First-principles data

amorphous Si₂₈B₆P₄O₇₅ (BPSG, 3 B : 2 P : 14 Si), reaction B-O + CH3OH → B-OCH3 + H-O of one molecule with one B-O bond, reacting bond B–O, d = 1.38 Å, one site picked for a low TS, attacked B: 3 O neighbours, leaving O: 1 B, 1 Si neighbours at 127° to the bond, initial state with the molecule next to it; r2SCAN+rVV10 (remark: the glass is a bond-switching model); Bader charge of the attacked B 2.42 e; Bader charge of the leaving O -1.64 e; Bader charge of the molecule's O -1.19 e; Bader charge of the transferred H 0.63 e